Calculations on Si: silicon with 1 Al, 1 Si and 1 H added, in charge state +2, structure 9f186e with PBEsol yield an energy from the start of 0.75 eV.